First-principles data

1. Ti2SSe3, freestanding sheet: DFT (r2SCAN) mean nearest-neighbour (NN) spacing 2.486 Å, thickness between the outermost atoms 3.088 Å, lattice parameter along the a axis 3.522 Å, b 6.102 Å, ⟨d⟩ from the Ti site to its 6 NNs 2.523 Å
2. Fe2Pt2PdNi2 in C2/m, ε = +1% along [001], all other strain components zero: DFT (PBEsol) mean nearest-neighbour (NN) spacing 2.560 Å, distance from palladium to the closest atom in its first coordination shell 2.604 Å, longest Pd bond length in the first coordination shell 2.686 Å
3. Hf12Te3S in P1, +3.6% biaxial strain in (001), no Poisson relaxation: DFT (r2SCAN) mean nearest-neighbour (NN) spacing 2.836 Å, distance from hafnium to the closest atom in its first coordination shell 2.663 Å, longest Hf bond length in the first coordination shell 3.720 Å
4. Au4In in Imma, fixed Pt4In cell: DFT (r2SCAN) mean nearest-neighbour (NN) spacing 2.710 Å, average distance from the Au site to its first coordination shell 2.853 Å
5. Sn3Ge2 in Imm2, -1.5% uniaxial strain along [001], other dimensions held: DFT (r2SCAN) mean nearest-neighbour (NN) spacing 2.613 Å, distance from tin to the closest atom in its first coordination shell 2.643 Å, longest Sn bond length in the first coordination shell 2.814 Å
6. TiGe2 in Pnma, fixed WGe2 cell: DFT (r2SCAN) mean nearest-neighbour (NN) spacing 2.568 Å, ⟨d⟩ from the Ti site to its 9 NNs 2.696 Å
7. Cu3TeF8 in C222, fixed Ag3TeF8 cell: DFT (PBEsol) mean nearest-neighbour (NN) spacing 2.072 Å, ⟨d⟩ from the Cu site to its 6 NNs 2.317 Å
8. Pb2FeNbO6 in Fm-3m, fixed Pb2AlNbO6 cell: DFT (r2SCAN) mean nearest-neighbour (NN) spacing 2.109 Å, ⟨d⟩ from the Fe site to its 6 NNs 1.936 Å
9. RhC6N6H3 in P-31m, +2.4% biaxial strain in (0001), no Poisson relaxation: hybrid DFT (HSE06) mean nearest-neighbour (NN) spacing 1.232 Å, distance from carbon to the closest atom in its first coordination shell 1.152 Å, longest C bond length in the first coordination shell 1.152 Å
10. MnFeCo2Pb2 in Pmc2_1, fixed MnFeCo2Ge2 cell: DFT (PBEsol) mean nearest-neighbour (NN) spacing 2.311 Å, ⟨d⟩ from the Pb site to its 9 NNs 2.504 Å
11. BaNiPb2 in Cmcm, ε = +1% along [100], all other strain components zero: DFT (r2SCAN) mean nearest-neighbour (NN) spacing 2.874 Å, distance from barium to the closest atom in its first coordination shell 3.634 Å, longest Ba bond length in the first coordination shell 3.901 Å
12. Ir5Ni3 in I-4m2, -2.4% biaxial strain in the (001) plane, other dimensions held: DFT (r2SCAN) mean nearest-neighbour (NN) spacing 2.562 Å, distance from nickel to the closest atom in its first coordination shell 2.561 Å, longest Ni bond length in the first coordination shell 2.660 Å
13. Heusler FeCo2Ge in Fm-3m, -3% biaxial strain in the (110) plane, other dimensions held: DFT (r2SCAN) mean nearest-neighbour (NN) spacing 2.395 Å, distance from iron to the closest atom in its first coordination shell 2.395 Å, longest Fe bond length in the first coordination shell 2.444 Å
14. Ta2Pd4Hg3 in C2/m, on the lattice of Ta2Pd4Au3: DFT (PBEsol) mean nearest-neighbour (NN) spacing 2.743 Å, ⟨d⟩ from the Hg site to its 12 NNs 2.821 Å
15. Na3Ag3As2 in R-3m, +3.6% uniaxial strain along [1-100], other dimensions held: hybrid DFT (HSE06) mean nearest-neighbour (NN) spacing 2.790 Å, distance from sodium to the closest atom in its first coordination shell 2.949 Å, longest Na bond length in the first coordination shell 3.848 Å
16. Mg4Ta2Ni3Pd3 in P4/mmm, on the lattice of Mg4Ta2Pd3Pt3: DFT (r2SCAN) mean nearest-neighbour (NN) spacing 2.718 Å, ⟨d⟩ from the Ni site to its 12 NNs 2.824 Å